Calculated properties

With r²SCAN+rVV10, we obtain for ZrCp(NMe2)3 adsorbed on hydroxylated monoclinic ZrO2(-111), with 4.5 bridging OH per nm² (coverage 0.75 per nm², intact) (remark: partly dissociated, with a bond stretched by over 18%; a bond of the surface opens) a surface deformation energy of 1.16 eV, a ΔE_def of the adsorbate of 3.46 eV, an interaction energy of the deformed adsorbate and surface of -6.45 eV and an Ec^nl contribution to E_ads of -1.05 eV. Calculations on EtSH adsorbed on Ge(110), with one H on each top Ge atom (adsorbed without dissociation, 0.74/nm²) with r²SCAN+rVV10 yield a surface deformation energy of 0.00 eV, a ΔE_def of the adsorbate of 0.00 eV, an interaction energy of the deformed adsorbate and surface of -0.29 eV and an Ec^nl contribution to E_ads of -0.18 eV. Calculations on aniline adsorbed on bare amorphous Al2O3 (adsorbed without dissociation, 0.90/nm²) with r²SCAN+rVV10 (remark: one small patch, and a learned potential made the glass) yield a surface deformation energy of 0.30 eV, a ΔE_def of the adsorbate of 0.07 eV, an interaction energy of the deformed adsorbate and surface of -2.17 eV and an Ec^nl contribution to E_ads of -0.38 eV. Calculations on HNMe2 adsorbed on GaN(0001), with H on three in four of the top Ga atoms (adsorbed without dissociation, 0.95/nm²) with r²SCAN+rVV10 (remark: the slab has an unscreened polarization field; a bond of the surface opens) yield a surface deformation energy of 0.58 eV, a ΔE_def of the adsorbate of 0.08 eV, an interaction energy of the deformed adsorbate and surface of -2.50 eV and an Ec^nl contribution to E_ads of -0.35 eV. With r²SCAN+rVV10, we obtain for RuO4 adsorbed on fluorinated bixbyite In2O3(111) with 3.4 bridging F per nm² (adsorbed without dissociation, 0.56/nm²) a surface deformation energy of 0.07 eV, a ΔE_def of the adsorbate of 0.26 eV, an interaction energy of the deformed adsorbate and surface of -1.36 eV, an Ec^nl contribution to E_ads of -0.37 eV, a ΔZPE_ads of 0.02 eV and a highest harmonic wavenumber of the adsorbate of 967 cm⁻¹. Calculations on CF2 on unpassivated IrO2(110) (adsorbed without dissociation, 0.83/nm²) with r²SCAN+rVV10 (remark: the thin slab distorts; at best metastable, as a reacted form is lower in r2SCAN+rVV10) yield a surface deformation energy of 0.98 eV, a ΔE_def of the adsorbate of 0.11 eV, an interaction energy of the deformed adsorbate and surface of -4.86 eV, an Ec^nl contribution to E_ads of -0.26 eV, a ΔZPE_ads of 0.12 eV and a highest harmonic wavenumber of the adsorbate of 1113 cm⁻¹. With r²SCAN+rVV10, we obtain for InMe3 adsorbed on AlN(0001), with three F for every four top Al atoms (adsorbed without dissociation, 1.00/nm²) (remark: partly dissociated, with a bond stretched by over 18%; the slab has an unscreened polarization field; at best metastable, as a reacted form is lower in r2SCAN+rVV10; a bond of the surface opens) a surface deformation energy of 1.68 eV, a ΔE_def of the adsorbate of 3.07 eV, an interaction energy of the deformed adsorbate and surface of -7.37 eV and an Ec^nl contribution to E_ads of -0.43 eV. With r²SCAN+rVV10, we obtain for SiMe3(NMe2) adsorbed on GaAs(100)-(2×2), ending in As dimers with one H each (coverage 0.78 per nm², intact) (remark: at best metastable, as a reacted form is lower in r2SCAN+rVV10) a surface deformation energy of 0.03 eV, a ΔE_def of the adsorbate of 0.01 eV, an interaction energy of the deformed adsorbate and surface of -0.68 eV and an Ec^nl contribution to E_ads of -0.41 eV. Calculations on O3 on unpassivated RuO2(110) (adsorbed without dissociation, 0.85/nm²) with r²SCAN+rVV10 (remark: the slab's magnetism is unchecked; the slab's magnetism is probably much exaggerated; at best metastable, as a reacted form is lower in r2SCAN+rVV10) yield a surface deformation energy of 0.53 eV, a ΔE_def of the adsorbate of 0.84 eV, an interaction energy of the deformed adsorbate and surface of -4.40 eV, an Ec^nl contribution to E_ads of -0.29 eV, a ΔZPE_ads of 0.02 eV and a highest harmonic wavenumber of the adsorbate of 838 cm⁻¹.